First-principles data

We ran DFT-r2SCAN on NiPd₆Zn [P4/mmm] and found that its average Bader volume of Ni is 11.1 Å3, its average Bader volume of Pd is 15.3 Å3 and its average Bader volume of Zn is 11.2 Å3. We ran r2SCAN+rVV10 on Rb2YAcSe4 [P2/m] and found that its me* is 0.60 m₀. When MgZr [P4/nmm] is calculated with DFT-r2SCAN, the bulk elastic modulus is 58 GPa. We ran r2SCAN shifted to the HSE06 gap on Li₅ReO₅ [C2/m] and found that its RI (long-wavelength limit) is 2.21, its high-frequency dielectric constant is 4.87, its 589 nm refractive index is 2.27, its static electronic birefringence is 0.512, its optical birefringence at 589 nm is 1.181 and its photon energy at which the direct absorption coefficient reaches 1 μm⁻¹ is 1.65 eV. When Cs₂GeI₂Br₄ [I4/mmm] is calculated with r2SCAN+rVV10, the DOS effective mass md* of the conduction band is 0.31 m₀, the effective conduction band density of states (300 K) is 4.2e+18 cm^-3, the energy of the next conduction band above the lowest one is 4.35 eV, the effective mass of a hole (m*h) is 1.2 m₀, the DOS effective mass m*_DOS (holes) is 3.3 m₀ and the hole effective density of states (Nv) at room temperature is 1.5e+20 cm^-3. We ran DFT-r2SCAN on La₈CoRh₂Pt [P2/m] and found that its D(EF) is 0.77 per eV per atom. When Ba₃Zn₂Ga₃ [C2/m] is calculated with DFT-r2SCAN, the real part of the dielectric function at 633 nm is -6.7 and the imaginary relative permittivity (2nk) at 633 nm is 12. When Hf₂Mn₄Al₃C₃ [C2/c] is calculated with DFT-r2SCAN, the C 2p orbital occupancy per atom is 3.4 and the EF-referenced center of mass of the occupied C 2p partial DOS is -4.38 eV. We ran DFT-r2SCAN on SrYbF₅ [C2/c] and found that its abs(m_spin) on Yb (SOC) is 0.89 μB and its total ms (with SOC) is 0.92 μB per formula unit. We ran DFT-r2SCAN on L12 CrPt₃ [Pm3̄m] and found that its bulk elastic modulus is 237 GPa. We ran DFT-r2SCAN on Ta₂Mn₃Fe [P6₃/mmc] (remark: metallic, and in good metals electrons carry most of the heat) and found that its bulk modulus divided by modulus of rigidity is 1.47, its longitudinal speed of sound is 5.17 km/s, its vt is 3.09 km/s, its vm is 3.42 km/s, its TD is 427 K and its lower limit of lattice thermal conductivity is 1.1 W m-1 K-1. When NASICON-type AgTi₂(PO₄)₃ is calculated with DFT-r2SCAN, the electron effective mass in the ab plane is 16 m₀ and the electron effective mass along c is 13 m₀. When BaZnFe₆O₁₁ [R3̄m] is calculated with r2SCAN+U, the theoretical lowest direct bandgap is 2.15 eV. When Sm2O3 [C2/m] is calculated with DFT-r2SCAN, the elastic constant C11 is 177 GPa, the elastic constant C12 is 129 GPa, the elastic constant C13 is 79.7 GPa, the elastic constant C22 is 256 GPa, the elastic constant C23 is 99.9 GPa and the elastic constant C33 is 281 GPa. When CsCuGeF₆ [C2] is calculated with DFT-r2SCAN, the formation energy relative to the convex hull is 83 meV/atom, the atomization energy per atom is 3.99 eV atom⁻¹ and the mass per unit volume is 3.82 g/cc. We ran DFT-r2SCAN on SrMg₄Au [Pmma] and found that its E_form is -0.34 eV atom⁻¹.